Relaxed structures from a DFT study of these cases:
- the Σ3 (111)[1-10] symmetric tilt grain boundary in CsCl-type RuAl; pulled along its normal at 0 K with the lateral lattice held, 28-site bicrystal 4.2 Å across at its narrowest with boundaries 12 Å apart
- a perfect crystal of CsCl-type RuAl; pulled normal to (111) at 0 K with the lateral lattice held and no shear, in its smallest cell

They can include metastable forms, forms that only their symmetry keeps from distorting, and reference structures, such as a clean host or a free molecule. Many lattices were held, and may come from another functional. Learned potentials proposed many of the starting structures, and made any amorphous part.

A periodic cell (14 Al and 14 Ru atoms), relaxed in RPBE with the lattice held, which leaves a tensile stress of 25.0 GPa along z:
28
Lattice="4.2722 0 0 2.1361 3.6999 0 0 0 29.0775" pbc="T T T"
Ru 4.261 3.693 1.284
Al 2.126 2.461 2.421
Ru 4.261 1.228 3.013
Al 4.26 3.693 4.392
Ru 2.123 2.459 5.21
Al 4.26 1.225 6.312
Ru 4.26 3.692 7.26
Al 2.123 2.458 8.198
Ru 4.26 1.224 9.314
Al 4.259 3.69 10.124
Ru 2.122 2.455 11.521
Al 4.258 1.222 12.1
Ru 4.259 3.69 13.23
Al 2.124 2.458 14.545
Ru 4.261 3.692 15.81
Al 4.26 1.224 16.959
Ru 2.123 2.457 17.563
Al 4.261 3.692 18.927
Ru 4.263 1.227 19.752
Al 2.126 2.46 20.852
Ru 4.262 3.693 21.799
Al 4.262 1.227 22.743
Ru 2.126 2.46 23.846
Al 4.263 3.694 24.668
Ru 4.265 1.229 26.039
Al 2.128 2.461 26.638
Ru 4.262 3.694 27.78
Al 4.261 1.226 29.064

A periodic cell (14 Al and 14 Ru atoms), relaxed in RPBE with the lattice held, which leaves a tensile stress of 24.9 GPa along z:
28
Lattice="4.2722 0 0 2.1361 3.6999 0 0 0 29.4567" pbc="T T T"
Al 4.254 1.221 0.093
Ru 4.256 3.688 1.239
Al 2.12 2.454 2.444
Ru 4.256 1.221 3.13
Al 4.257 3.688 4.389
Ru 2.121 2.454 5.264
Al 4.257 1.221 6.303
Ru 4.257 3.688 7.286
Al 2.121 2.454 8.215
Ru 4.258 1.221 9.336
Al 4.257 3.687 10.145
Ru 2.121 2.454 11.531
Al 4.257 1.221 12.145
Ru 4.258 3.687 13.23
Al 2.124 2.456 14.91
Ru 4.259 3.689 15.836
Al 4.259 1.222 17.274
Ru 2.124 2.456 18.06
Al 4.258 3.688 19.245
Ru 4.258 1.222 20.137
Al 2.122 2.455 21.135
Ru 4.257 3.688 22.179
Al 4.257 1.221 23.057
Ru 2.119 2.454 24.238
Al 4.256 3.688 25.019
Ru 4.257 1.222 26.466
Al 2.12 2.455 27.01
Ru 4.253 3.687 28.114

A periodic cell (14 Al and 14 Ru atoms), relaxed in RPBE with the lattice held, which leaves a tensile stress of 25.1 GPa along z:
28
Lattice="4.2722 0 0 2.1361 3.6999 0 0 0 29.2671" pbc="T T T"
Ru 4.263 3.696 1.351
Al 2.13 2.464 2.453
Ru 4.268 1.231 3.033
Al 4.265 3.697 4.444
Ru 2.129 2.463 5.248
Al 4.265 1.23 6.367
Ru 4.265 3.697 7.312
Al 2.128 2.463 8.251
Ru 4.264 1.23 9.375
Al 4.263 3.696 10.174
Ru 2.125 2.461 11.593
Al 4.262 1.228 12.163
Ru 4.263 3.695 13.268
Al 2.125 2.461 14.731
Ru 4.259 3.693 15.861
Al 4.26 1.228 17.087
Ru 2.123 2.462 17.797
Al 4.259 3.695 19.034
Ru 4.259 1.229 19.923
Al 2.123 2.462 20.965
Ru 4.259 3.695 21.932
Al 4.259 1.228 22.902
Ru 2.123 2.461 23.939
Al 4.26 3.695 24.83
Ru 4.259 1.227 26.064
Al 2.124 2.461 26.779
Ru 4.262 3.696 28.02
Al 4.262 1.229 29.131

A periodic cell (1 Al and 1 Ru atoms), relaxed in r2SCAN with the lattice held, which leaves a compressive stress of 0.0 GPa along z:
2
Lattice="2.1095 1.2179 1.7224 -2.1095 1.2179 1.7224 0 -2.4359 1.7224" pbc="T T T"
Ru 0 0 0
Al 0 0 2.584

A periodic cell (1 Al and 1 Ru atoms), relaxed in r2SCAN with the lattice held, which leaves a tensile stress of 10.5 GPa along z:
2
Lattice="2.1095 1.2179 1.7741 -2.1095 1.2179 1.7741 0 -2.4359 1.7741" pbc="T T T"
Ru 0 0 0
Al 0 0 2.661

A periodic cell (1 Al and 1 Ru atoms), relaxed in r2SCAN with the lattice held, which leaves a tensile stress of 18.4 GPa along z:
2
Lattice="2.1095 1.2179 1.8258 -2.1095 1.2179 1.8258 0 -2.4359 1.8258" pbc="T T T"
Ru 0 0 0
Al 0 0 2.739

A periodic cell (1 Al and 1 Ru atoms), relaxed in r2SCAN with the lattice held, which leaves a tensile stress of 24.1 GPa along z:
2
Lattice="2.1095 1.2179 1.8774 -2.1095 1.2179 1.8774 0 -2.4359 1.8774" pbc="T T T"
Ru 0 0 0
Al 0 0 2.816

A periodic cell (1 Al and 1 Ru atoms), relaxed in r2SCAN with the lattice held, which leaves a tensile stress of 28.2 GPa along z:
2
Lattice="2.1095 1.2179 1.9291 -2.1095 1.2179 1.9291 0 -2.4359 1.9291" pbc="T T T"
Ru 0 0 0
Al 0 0 2.894

A periodic cell (1 Al and 1 Ru atoms), relaxed in r2SCAN with the lattice held, which leaves a tensile stress of 30.8 GPa along z:
2
Lattice="2.1095 1.2179 1.9808 -2.1095 1.2179 1.9808 0 -2.4359 1.9808" pbc="T T T"
Ru 0 0 0
Al 0 0 2.971

A periodic cell (1 Al and 1 Ru atoms), relaxed in r2SCAN with the lattice held, which leaves a tensile stress of 32.3 GPa along z:
2
Lattice="2.1095 1.2179 2.0325 -2.1095 1.2179 2.0325 0 -2.4359 2.0325" pbc="T T T"
Ru 0 0 0
Al 0 0 3.049

A periodic cell (1 Al and 1 Ru atoms), relaxed in r2SCAN with the lattice held, which leaves a tensile stress of 33.1 GPa along z:
2
Lattice="2.1095 1.2179 2.0841 -2.1095 1.2179 2.0841 0 -2.4359 2.0841" pbc="T T T"
Ru 0 0 0
Al 0 0 3.126

A periodic cell (1 Al and 1 Ru atoms), relaxed in r2SCAN with the lattice held, which leaves a tensile stress of 33.4 GPa along z:
2
Lattice="2.1095 1.2179 2.1358 -2.1095 1.2179 2.1358 0 -2.4359 2.1358" pbc="T T T"
Ru 0 0 0
Al 0 0 3.204

A periodic cell (1 Al and 1 Ru atoms), relaxed in r2SCAN with the lattice held, which leaves a tensile stress of 33.3 GPa along z:
2
Lattice="2.1095 1.2179 2.1875 -2.1095 1.2179 2.1875 0 -2.4359 2.1875" pbc="T T T"
Ru 0 0 0
Al 0 0 3.281

A periodic cell (1 Al and 1 Ru atoms), relaxed in r2SCAN with the lattice held, which leaves a tensile stress of 33.4 GPa along z:
2
Lattice="2.1095 1.2179 2.2908 -2.1095 1.2179 2.2908 0 -2.4359 2.2908" pbc="T T T"
Ru 0 0 0
Al 0 0 3.436

A periodic cell (1 Al and 1 Ru atoms), relaxed in r2SCAN with the lattice held, which leaves a tensile stress of 33.2 GPa along z:
2
Lattice="2.1095 1.2179 2.3425 -2.1095 1.2179 2.3425 0 -2.4359 2.3425" pbc="T T T"
Ru 0 0 0
Al 0 0 3.514

A periodic cell (1 Al and 1 Ru atoms), relaxed in r2SCAN with the lattice held, which leaves a tensile stress of 33.0 GPa along z:
2
Lattice="2.1095 1.2179 2.3942 -2.1095 1.2179 2.3942 0 -2.4359 2.3942" pbc="T T T"
Ru 0 0 0
Al 0 0 3.591

A periodic cell (1 Al and 1 Ru atoms), relaxed in r2SCAN with the lattice held, which leaves a tensile stress of 33.4 GPa along z:
2
Lattice="2.1095 1.2179 2.2521 -2.1095 1.2179 2.2521 0 -2.4359 2.2521" pbc="T T T"
Ru 0 0 0
Al 0 0 3.378

A periodic cell (1 Al and 1 Ru atoms), relaxed in PBEsol with the lattice held, which leaves a tensile stress of 0.0 GPa along z:
2
Lattice="2.1051 1.2154 1.7188 -2.1051 1.2154 1.7188 0 -2.4308 1.7188" pbc="T T T"
Ru 0 0 0
Al 0 0 2.578

A periodic cell (1 Al and 1 Ru atoms), relaxed in PBEsol with the lattice held, which leaves a tensile stress of 10.5 GPa along z:
2
Lattice="2.1051 1.2154 1.7704 -2.1051 1.2154 1.7704 0 -2.4308 1.7704" pbc="T T T"
Ru 0 0 0
Al 0 0 2.656

A periodic cell (1 Al and 1 Ru atoms), relaxed in PBEsol with the lattice held, which leaves a tensile stress of 18.2 GPa along z:
2
Lattice="2.1051 1.2154 1.8219 -2.1051 1.2154 1.8219 0 -2.4308 1.8219" pbc="T T T"
Ru 0 0 0
Al 0 0 2.733
